Simulation summary

Interstitial He in tetragonal TiAl (No. 123) (He(g) → He at the minimum-energy site, neighbors: 1 Ti, 4 Al) was studied in r2SCAN (remark: not checked against measurements; run without spin, though r2SCAN would give the crystal moments), where its solution energy without ZPE correction equals 3.55 eV and its ZPE-corrected solution energy equals 3.66 eV.

Within PBEsol on rescaled r2SCAN geometries, fluorine trapped by the nitrogen vacancy in tetragonal Ta₄N₃ (No. 139) (symmetry-distinct N site of lowest energy, 5 F–Ta and 4 F–N contacts, vacancy creation included, F₂ gas and elemental N as reservoirs) (remark: not checked against measurements) is found to have a solution energy without ZPE correction of 1.23 eV and a zero-point-corrected dissolution energy (zero-point term from r²SCAN) of 1.26 eV.

the aqueous oxidation of the Si-Si bond of Si(OH)-Si at a corner of a ten-atom cage cut from silicon and capped with H, as on a (111) face (a cluster model of silicon) by peracetic acid with HF (3 further explicit waters, etchant at 1 mol/L, its parts already together, multistep oxidation) was studied in LC-ωPBE-D3(BJ)/SMD//B3LYP-D4 (remark: this method missed its lab check), where its free energy of activation ΔG_act (25 °C, max. rise from reactants or any prior minimum) equals 106.2 kJ mol⁻¹ and its log₁₀(k_TST/s⁻¹) per bond (25 °C, [preassociated etchant] = 1 M) equals -5.8.

Within RPBE//rev-vdW-DF2, the reaction Al(C2H5)3* → Al(C2H5)2* + C2H5* on Al/Ni-terminated NiAl(110) precovered with 2.4 dmap per nm² (1.64 nm² cell, dmap: 1-dimethylamino-2-propoxide) (remark: the layer has a lower arrangement that the search missed; the saddle has no imaginary mode on a rigid slab; any barrier to entering the layer is left out) is found to have an apparent activation energy relative to the gas-phase reactant of 1.81 eV.

A Zn atom (neighbours O at 1.94, 2.03 and 2.05 Å; H at 1.64 Å; nearest metal Ga at 3.15 Å; 1.64 Å from the defect) at interstitial H (charge -1; as H on metal; nearest metals Zn at 1.6 Å, Ga at 1.9 Å, Ga at 3.0 Å, Ga at 3.1 Å and Ga at 3.2 Å) in amorphous In-Ga-Zn oxide (In:Ga:Zn = 1:2:1) was studied in HSE06 ΔSCF on r2SCAN geometries (remark: not checked against measurements; a learned potential made the glass; usually not the lowest form at this charge; without the cell's charged background, about 0.2 eV higher per unit of positive charge), where its EB(Zn 2p) − ⟨EB(Zn 2p, defect-free film)⟩ equals -0.14 eV.

Within TASK on r2SCAN geometries, AlP (F-43m) with Sn on 1.56% of the Al sites (3.8×10²⁰ cm⁻³) (periodic array of neutral dopants, at the undoped r2SCAN lattice, no spin-orbit coupling) (remark: not checked against measurements) is found to have a Fermi energy measured from the bottom of the conduction band of 0.230 eV.

Ti on B's site in BN (F-43m) (net spin 0 μB at charge +1 and 1 μB at charge 0) was studied in r2SCAN (remark: from an extrapolated curve; such barriers missed their lab check, and real ones can be far lower), where its Eb,n (classical, CC diagram, q = +1 before capture) equals 1.22 eV.

Within RPBE on r2SCAN geometries, Au on Ti's site in TiSi (Pnma) (remark: not checked against measurements) is found to have an Au impurity formation energy, referenced to bulk Au and bulk Ti of 3.13 eV.

the reaction CH3CH(CH3)OH* → CH3CH(CH3)O* + H* on Mo(110) precovered with 2.3 (Cp) per nm² (1.75 nm² cell) was studied in harmonic transition-state theory on RPBE//rev-vdW-DF2 (remark: may be too fast, as any rise to the separated fragments isn't counted; the reactant is unbound in this method, so this means little), where its decadic logarithm of the forward rate coefficient in s⁻¹ at 200 °C equals 11.6, its decadic logarithm of the forward rate coefficient in s⁻¹ at 300 °C equals 11.9 and its decadic logarithm of the forward rate coefficient in s⁻¹ at 400 °C equals 12.0.

Within RPBE at r2SCAN's lattice, the Mg-N pair (Mg_{Hf}–N_{O}) in polar orthorhombic HfO₂ (No. 29) (charge +2, at a 3-fold site of O, C1 symmetry, local vibrational mode: the 2nd highest of 2, an asymmetric O-N-O stretch) (remark: its lab check passed, but had no case like this) is found to have a mode frequency (harmonic) of 892 cm^-1.

An O atom (bonded to 2 In and 1 Zn at 1.95 to 2.13 Å) in amorphous oxide of In and Zn in the atomic ratio 1:3 (pristine structure from quench run 6) was studied in HSE06 on r2SCAN geometries (remark: such values missed their lab check; a learned potential made the glass), where its ¹⁷O quadrupole coupling constant (C_Q) equals 4.11 MHz.

Within RPBE, NbAl3 (I4/mmm) (D022 structure, in hydrostatic tension) is found to have a mean stress σm in hydrostatic tension at 12% mean normal strain of 20.0 GPa, a mean stress σm in hydrostatic tension at 14% mean normal strain of 20.5 GPa, a mean stress σm in hydrostatic tension at 16% mean normal strain of 20.5 GPa, a mean stress σm in hydrostatic tension at 18% mean normal strain of 20.2 GPa and a mean stress σm in hydrostatic tension at 20% mean normal strain of 19.7 GPa.

Within r2SCAN, H_O (one H on an O site) in amorphous In-Al-Zn oxide with In:Al:Zn = 3:1:2 (charge state +1, H bonded to two Zn atoms (1.73 and 1.74 Å), closest O 2.82 Å away from H) (remark: a learned potential made the glass; this method's wavenumbers just missed their lab check) is found to have a highest harmonic vibrational frequency of H of 1289 cm^-1 and a q_Bader(H) of -0.46 e.

Within optB88-vdW on rev-vdW-DF2 geometries, an ordered monolayer of the carboxylic acid C13H10O2 (R-COOH → RCOO* + ½ H2, R = biphenyl-4-yl) on bare Al(111) (4.84 molecules per nm², 2 per cell) (remark: this kind of calculation missed its lab check; such changes were mostly too negative; noisy by about 0.05 eV; a thicker slab binds a little more weakly) is found to have a work function change upon coating of -1.52 eV.

Fe on Ga's site next to Zn on Ga's site in β-Ga2O3 (C2/m) (charge +1, spin 3/2, on the Ga site with 4 O at a mean 1.84 Å and the Ga site with 6 O at a mean 2.00 Å, about C1 symmetry, nucleus: Ga with 6 O at 1.91 to 2.16 Å, 3.09 Å from the atom with the most spin) was studied in r2SCAN on HSE06 geometries (remark: the ground state is unsure; the isotropic part lacks core polarization; in a test radical the isotropic part was over 25% off the all-electron value), where its ⁶⁹Ga isotropic hyperfine coupling equals 8.20 MHz and its ⁶⁹Ga anisotropic hyperfine parameter b (A∥ = a + 2b) equals 1.68 MHz.

Within r2SCAN, a Zn vacancy with added H near the interface of amorphous Al2O3 on ZnO(11-20) (within ZnO, 2.3 Å from interface no. 1) (remark: one site in one model; not checked against measurements) is found to have an E_bind(H) referenced to H interstitial 5.5 Å deep in ZnO, EF at valence-band maximum of ZnO, positive for binding of 2.04 eV, a binding energy (bound if positive) versus interstitial H at a depth of 5.5 Å in ZnO, Fermi energy at mid-gap of ZnO of 2.57 eV and an energy to release H into an interstitial site 5.5 Å into ZnO, Fermi level at the ZnO conduction-band minimum of 2.57 eV.

Within r2SCAN, an O atom (bonded to 2 In, 1 Ga and 1 Zn; 2.82 Å from the defect) at an O vacancy (charge 0; the missing O was bonded to 2 In, 1 Ga and 1 Zn; nearest metals Zn at 1.5 Å, Ga at 1.6 Å, In at 2.7 Å, In at 2.7 Å and Zn at 3.2 Å) in a-In–Ga–Zn–O with cation ratio In:Ga:Zn = 2:1:2 (remark: such values missed their lab check; a learned potential made the glass) is found to have a ¹⁷O quadrupole coupling constant (C_Q) of -2.52 MHz and a quadrupolar asymmetry parameter ηQ of 0.68.

Within r2SCAN, molecular O₂ at an interstitial site in a-In-Ga-O (In:Ga atomic ratio 1:5) (void-adjacent site where it sits as triplet O₂ in charge state 0, neither O bonded to a metal) (remark: a learned potential made the glass; not checked against measurements, and a related check on crystals missed; one site in one model) is found to have a (2−/0) thermodynamic transition level below the conduction band edge of 0.57 eV, a (−/0) thermodynamic transition level below the conduction band edge of 0.29 eV and a (2−/−) thermodynamic transition level below the conduction band edge of 0.86 eV.

Within DD-r2SCAN, Hf on Al's site next to Sr on La's site in rhombohedral LaAlO3 (R-3c) (in its lowest form at each charge) (remark: not checked against measurements) is found to have a (0/+) thermodynamic transition level above the valence band edge of 0.53 eV.

A C atom (in C4H10N; bonded to 2 H, N and C; one of 2 alike) of the adsorbed product of the step SiH2(NEt2)2 → SiH2(NEt2)* + NEt2* on clean TiN(100) slab (surface coverage 0.86 nm⁻²) was studied in r2SCAN on r2SCAN+rVV10 geometries (remark: the program warned about the relaxation's electronic state; the product may have lower forms; the hole is probably overscreened in this small cell), where its C Bader charge (core-hole state, incl. hole charge) equals -0.71 e and its screening electrons gained by the adsorbate with the core hole (Bader count, which overstates charge transfer) equals 0.53.

Within harmonic transition-state theory on optB88-vdW//rev-vdW-DF2, CH₃C(CH₂)NH₂* → CH₃C(CH)NH₂* + H* on Pt(111) (remark: the same calculation in rev-vdW-DF2 missed its lab check on barriers) is found to have a decadic logarithm of the forward rate coefficient in s⁻¹ at 200 °C of 3.8, a decadic logarithm of the forward rate coefficient in s⁻¹ at 300 °C of 5.4, a decadic logarithm of the forward rate coefficient in s⁻¹ at 400 °C of 6.6, a log10(k_rev/s⁻¹) at 300 °C, per site at unit coverages of 6.3 and a log10 of the fraction of gas-phase collisions with the surface that lead to reaction at 300 °C of 0.0.

Within harmonic transition-state theory on rev-vdW-DF2, the reaction AlO* → Al* + O* on Al/Ru-terminated RuAl(110) (remark: this method missed its lab check on barriers) is found to have a decadic logarithm of the forward rate coefficient in s⁻¹ at 200 °C of 10.4, a decadic logarithm of the forward rate coefficient in s⁻¹ at 300 °C of 10.8, a decadic logarithm of the forward rate coefficient in s⁻¹ at 400 °C of 11.1 and a log10(k_rev/s⁻¹) at 300 °C, per site at unit coverages of 10.5.

The reaction NH3(g) → N(surface) + 3/2 H2(g) on clean W(110) surface after uptake of 10.6 N atoms/nm² (lateral cell area of 0.85 nm²) was studied in r2SCAN+rVV10 (remark: this method missed its lab check; a rebuilt layer, which a real surface needn't reach), where its avg. reaction energy, zero to current coverage equals -0.73 eV.

the Si-N cleavage reaction in the SiN_x wet etch by aqueous HF (model cluster Si(NH₂)₂(OH)-NHSiH₃) (plus 2 explicit H2O, etchant conc. 1 M, proceeding associatively on a path other than the lowest found) was studied in ωB97M-V/C-PCM//B3LYP-D4 (remark: this method missed its lab check; ωB97M-V's Si-N barriers are far below those from measured etch rates), where its free energy of activation ΔG_act (25 °C, max. rise from reactants or any prior minimum) equals 73.4 kJ mol⁻¹.